surface-hydroxylated (0001) α-Al₂O₃ (areal density of bridging OH = 15.3 nm⁻²), O atom (in C2H6AlO3; bonded to C and O; accepting an H bond from O) of the adsorbed product of the step O-AlMe2* + O3 → O-AlMe(CH2-OOOH)* (earlier: AlMe3 monomer binds at O-H and loses Me as CH4), adsorption density 0.73 nm⁻² by r2SCAN ΔSCF on r2SCAN+rVV10 geometries (remark: not checked against measurements; the product may have lower forms) → initial-state contribution to the O 1s core-level shift relative to O bonded to O in gas-phase O₃ -2.28 eV
(101) face of alpha-cristobalite SiO₂ carrying 4.9 hydroxyls per square nanometre as single silanols, O atom (in C9H17N2O3Zr; bonded to 2 O) of the adsorbed product of the step O-Zr(C5H5)(NMe2)2* + O3 → O-Zr(C5H5)(NMe2)(NMeCH2-OOOH)* (earlier: ZrCp(NMe2)3 binds at O-H and loses NMe2 as HNMe2), adsorption density 0.61 nm⁻² by r2SCAN ΔSCF on r2SCAN+rVV10 geometries (remark: not checked against measurements; the product may have lower forms) → initial-state part of the O 1s shift (relative to O bonded to 2 O in gaseous O3) -4.48 eV
Si(100)-(2×1), with one H on each dimer atom, O atom (in Cl2HMoO; bonded to Mo) of reacted MoO2Cl2 (split into Cl2HMoO (with H from the slab, on Si) and O (on Si)), coverage 0.85 per nm² by r2SCAN ΔSCF on r2SCAN+rVV10 geometries (remark: not checked against measurements; other products may be lower) → initial-state contribution to the oxygen 1s chemical shift from oxygen bonded to molybdenum in MoO₂Cl₂ vapour -0.05 eV
SiO₂-covered Si(110), O atom (bonded to 2 Si at 1.61 to 1.65 Å with an angle of 135°; 3.3 Å from the defect's centre; 0.5 Å into the amorphous SiO2 from the interface) at a Si dangling bond (backed by three Si, a centre of the Pb family) (charge 0; spin moment 1 μB; 1.0 Å into the Si from the interface) in a stack by PBEsol ΔSCF on HSE06 geometries (remark: atoms' shifts narrowly missed their lab check; one small model of the interface) → O 1s ΔBE, initial-state part (with defect minus without, same atom) 0.01 eV, O 1s ΔBE, final-state part (with defect minus without, same atom) -0.03 eV